ScRhGa2 intermetallic [Cmcm, No. 63] / r²SCAN / V/N 16.5 Å^3/atom
yttrium copper iron oxide Y4CuFe3O12 [P-1, No. 2] / r2SCAN+U / maximum local moment m_max 3.93 μ_B / magnetisation μ0M 0.16 T / energy gain of the FM state over the most stable alternative spin configuration -96 meV per magnetic atom